First-principles data

## AlNiLaMg [Cmc21]
r²SCAN results
density of electronic states g(E) within roughly 0.2 eV on either side of the Fermi level: 0.369 states/eV per atom

## Sc3SiN, thin film exposing the (100) face, film thickness ~9 Å, plane indexed on the ordered lattice, In replacing the outermost Sc atoms
r²SCAN results
density of electronic states g(E) within roughly 0.2 eV on either side of the Fermi level: 0.490 states/eV per atom

## Bi2SnBa2 [P4/mbm], (100) facet, film 12.6 angstroms in thickness
LDA results
remark: doubtful
density of electronic states g(E) within roughly 0.2 eV on either side of the Fermi level: 0.379 states/eV per atom

## InBaTeO6 [P312], (11-20) facet, film 8.2 angstroms in thickness
GGA-PBEsol results
density of electronic states g(E) within roughly 0.2 eV on either side of the Fermi level: 1.053 states/eV per atom

## InAu3Pd [Cmcm], (110) facet, film 8.0 angstroms in thickness
optPBE-vdW results
density of electronic states g(E) within roughly 0.2 eV on either side of the Fermi level: 0.377 states/eV per atom

## AgCeAs2 [P4/nmm], (100) facet, film 4.0 angstroms in thickness
optPBE-vdW results
density of electronic states g(E) within roughly 0.2 eV on either side of the Fermi level: 1.468 states/eV per atom
near-EF spin polarization: 88.35 %
highest spin magnetic moment among all atomic sites: 0.634 μB

## Sc6MoAs2 [P-62m]
r2SCAN+SOC results
density of electronic states g(E) within roughly 0.2 eV on either side of the Fermi level: 0.579 states/eV per atom

## Cu2PdPt8 [C2/m], (001) facet, film 11.8 angstroms in thickness
HSE results
density of electronic states g(E) within roughly 0.2 eV on either side of the Fermi level: 0.676 states/eV per atom

## AlIr3V2 [P4/mmm]
r²SCAN results
density of electronic states g(E) within roughly 0.2 eV on either side of the Fermi level: 0.744 states/eV per atom

## Mg3RhCu2 [P4/mmm], (110) surface, 4.4 Å film
HISS results
density of electronic states g(E) within roughly 0.2 eV on either side of the Fermi level: 0.443 states/eV per atom

## Ga2Mn2Si [P-3m1], (0001) facet, film 14.9 angstroms in thickness
GGA-PBEsol results
density of electronic states g(E) within roughly 0.2 eV on either side of the Fermi level: 0.614 states/eV per atom
near-EF spin polarization: 17.82 %
highest spin magnetic moment among all atomic sites: 2.712 μB

## ScPd2Ga [P63/mmc], (10-10) surface, 11.1 Å film
r2SCAN+D3(BJ) results
density of electronic states g(E) within roughly 0.2 eV on either side of the Fermi level: 0.628 states/eV per atom

## RaN2 [C2/c], (010) surface, 6.7 Å film
rMS-RPBEl results
density of electronic states g(E) within roughly 0.2 eV on either side of the Fermi level: 0.651 states/eV per atom

## Sn2ZnAg6 [Immm], (110) facet, film 11.4 angstroms in thickness
r²SCAN results
density of electronic states g(E) within roughly 0.2 eV on either side of the Fermi level: 0.342 states/eV per atom

## TaO2 [P21/c], (001) facet, film 7.6 angstroms in thickness
r²SCAN results
density of electronic states g(E) within roughly 0.2 eV on either side of the Fermi level: 0.338 states/eV per atom

## CoMg4 [C2/c], (001) facet, film 3.9 angstroms in thickness
HSE results
density of electronic states g(E) within roughly 0.2 eV on either side of the Fermi level: 0.449 states/eV per atom
near-EF spin polarization: -9.50 %
highest spin magnetic moment among all atomic sites: 1.737 μB

## Fe2PtAu [P4/mmm]
PBEsol+SOC results
density of electronic states g(E) within roughly 0.2 eV on either side of the Fermi level: 0.729 states/eV per atom
highest spin magnetic moment among all atomic sites: 2.833 μB
maximum absolute site-resolved orbital moment m_orb: 0.062 μB

## NiPt2 [I4/mmm], (100) facet, film 5.4 angstroms in thickness
GGA-PBEsol results
density of electronic states g(E) within roughly 0.2 eV on either side of the Fermi level: 1.633 states/eV per atom
near-EF spin polarization: -46.99 %
highest spin magnetic moment among all atomic sites: 0.946 μB

## In2Ti6N [Fm-3m]
r²SCAN results
density of electronic states g(E) within roughly 0.2 eV on either side of the Fermi level: 1.363 states/eV per atom

## Al4Cu5Co [C2/m], (010) facet, film 4.0 angstroms in thickness
HSE results
remark: doubtful
density of electronic states g(E) within roughly 0.2 eV on either side of the Fermi level: 0.383 states/eV per atom

## RhNb4Ta3, thin film exposing the (110) face, ca. 9 Å thick, outermost niobium exchanged for vanadium
HISS results
density of electronic states g(E) within roughly 0.2 eV on either side of the Fermi level: 0.530 states/eV per atom
near-EF spin polarization: 0.75 %
highest spin magnetic moment among all atomic sites: 2.497 μB

## TiMo2Ga2 [P4/mbm], (101) surface, 9.1 Å film
r2SCAN-L results
remark: doubtful: the cells may differ in a second way, such as a distortion that only some of them made, so their differences needn't come from the stated change
density of electronic states g(E) within roughly 0.2 eV on either side of the Fermi level: 0.625 states/eV per atom

## Al4Fe5Si [P4/mmm], (110) facet, film 6.0 angstroms in thickness
vdW-DF2 results
density of electronic states g(E) within roughly 0.2 eV on either side of the Fermi level: 1.148 states/eV per atom
near-EF spin polarization: -51.30 %
highest spin magnetic moment among all atomic sites: 1.717 μB

## ZrPdIn2 [Cmcm], (001) surface, 10.4 Å film
HSE results
density of electronic states g(E) within roughly 0.2 eV on either side of the Fermi level: 0.498 states/eV per atom

## SnZnCoRh [F-43m], (110) facet, film 4.3 angstroms in thickness
GGA-PBEsol results
density of electronic states g(E) within roughly 0.2 eV on either side of the Fermi level: 1.163 states/eV per atom
near-EF spin polarization: -60.07 %
highest spin magnetic moment among all atomic sites: 0.998 μB

## Be2Re [P63/mmc], (10-10) surface, 7.5 Å film
r²SCAN results
density of electronic states g(E) within roughly 0.2 eV on either side of the Fermi level: 0.483 states/eV per atom

## WTiN2 [P3m1], (11-20) facet, film 7.6 angstroms in thickness
GGA-PBEsol results
density of electronic states g(E) within roughly 0.2 eV on either side of the Fermi level: 0.457 states/eV per atom

## PdSrBa2 [Immm], (010) facet, film 6.1 angstroms in thickness
HSE results
density of electronic states g(E) within roughly 0.2 eV on either side of the Fermi level: 0.801 states/eV per atom

## Mn3Ta2Hf [P4/mmm], (110) facet, film 8.6 angstroms in thickness
GGA-PBEsol results
remark: doubtful
density of electronic states g(E) within roughly 0.2 eV on either side of the Fermi level: 0.925 states/eV per atom

## GaNiV4 [Cmmm], (100) facet, film 5.9 angstroms in thickness
HSE results
density of electronic states g(E) within roughly 0.2 eV on either side of the Fermi level: 0.574 states/eV per atom

## Al2SrBa [Cmcm], (110) facet, film 13.1 angstroms in thickness
MS1 results
density of electronic states g(E) within roughly 0.2 eV on either side of the Fermi level: 0.876 states/eV per atom

## Sn2Pd4La [I4/mcm], (101) facet, film 14.6 angstroms in thickness
r2SCAN+D3(BJ)-ATM results
density of electronic states g(E) within roughly 0.2 eV on either side of the Fermi level: 0.490 states/eV per atom